Computed values

r²SCAN predicts that SnZn₂SiAs₄ (I-4, No. 82) has a K/G of 1.68, a longitudinal sound velocity of 4.90 km s⁻¹, a transverse sound velocity of 2.82 km s⁻¹, a Debye-averaged speed of sound of 3.13 km s⁻¹, a characteristic Debye temperature Θ of 326 K and a minimum lattice thermal conductivity κ_min of 0.72 W/(m·K).